Simulation summary

ordered MgS0.25Se0.5Te0.25 (C222, #21) (uniaxial strain ε = +0.8% along [001]) was studied in HSE12s, where its computed minimum direct energy gap equals 3.294 eV.
Within PET-OMat-S (machine-learned potential), Ba2Fe13O22 (Cmce) is found to have a volume of 12 Å³/atom.
Within DD-PBE0, NaHCl2 (Pnnm, #58) (uniaxial strain ε = +4.5% along [010]) is found to have a computed minimum direct energy gap of 8.763 eV.
La2NiPtO6 (P21/c, #14) (collinear AFM, moments changing sign from one (001) plane to the next) was studied in BEEF-vdW, where its total magnetic moment per atom equals 0.0 Bohr magnetons per atom.